Compound	System	Theory	Electron band mass [m₀]	experiment
aluminium arsenide (AlAs)	+1.6% biaxial strain in the (111) plane, other dimensions held	PBE+D3	0.33	unstrained AlAs (zinc blende, F-43m): electron mass 0.71 m_e (density-of-states)